Within LDA, Al2 Pd5 Si1 in Pbam is found to have a volume of 13.7 Å3/atom.
Ge2 Rh5 Si1 in Pbam was studied in r2SCAN, where its volume equals 13.8 Å3/atom.